DFT results

alpha-GaN / HSE06@PBE / calculated smallest direct gap: 2.903 eV [experimental value: band gap 3.4 eV (bulk)]
LaNi2B2C (space group I4/mmm), Va_B^{0} defect, 30-atom supercell / GGA-PBE / electronic DOS in a window of about ±0.4 eV centered on the Fermi energy: 0.349 states/eV per atom
Mo2WSeS5, nanosheet / GGA-PBEsol (remark: doubtful: the cell and its end members may not have kept one structure) / alloy formation energy referenced to the corresponding Mo3SeS5 and W3SeS5 sheets: -1.998 meV atom⁻¹
FePtSi2 (space group P21), (001) surface, 4.7 Å film / rev-vdW-DF2 (remark: doubtful: it includes the strain energy of another functional's geometry) / surface energy per unit area: 1.3 J m⁻²